Computed values

Formula & Symmetry & System & Functional & Remark & Result \\
\hline
ordered Ta$_{0.625}$Nb$_{0.375}$ & Im-3m & - & r²SCAN-L & doubtful & density of states within about 0.2 eV of the Fermi level 1.504 states/eV per atom \\
TiS$_2$ & - & two-dimensional crystal & PBEsol & without LO-TO splitting & top optical phonon 389 cm⁻¹ \\
MgGa2SnN4 & Pmm2 & -1.2% uniaxial strain along [010] & DD-RSH-CAM & - & computed band gap 1.89 eV \\
Fe$_2$In$_3$ & P-3m1 & - & MACE-MPA-0 (machine-learned potential) & - & elastic constant C11 74.04 GPa; elastic constant C12 126.6 GPa; elastic constant C13 41.19 GPa; elastic constant C33 176.8 GPa; elastic constant C44 27.72 GPa \\
TiNiCu$_2$ & P4/nmm & - & MACE-MPA-0 (machine-learned potential) & - & lowest optical phonon at the zone centre (negative if imaginary) 80.86 cm⁻¹ \\
NbMo$_2$Ge$_2$Si$_4$ & Fmm2 & - & r2SCAN & - & density of states within about 0.2 eV of the Fermi level 0.303 states/eV per atom; shear modulus (Hill average) 153.4 GPa; Young's modulus (Hill average) 362.6 GPa; Poisson's ratio (Hill average) 0.182; longitudinal speed of sound in a polycrystal 7.518 km/s; transverse speed of sound in a polycrystal 4.686 km/s \\
Ni$_6$PtPd & Fm-3m & - & r2SCAN & - & energy of formation -0.02 eV per atom \\
Fe5BGe2 & I4/mcm & on the lattice of Fe5BSi2 & PBEsol & - & elastic constant C13 145.7 GPa; elastic constant C33 366.9 GPa; elastic constant C44 75.57 GPa; largest spin moment on one atom 1.872 μB; Poisson's ratio (Hill average) 0.316; longitudinal speed of sound in a polycrystal 6.647 km/s \\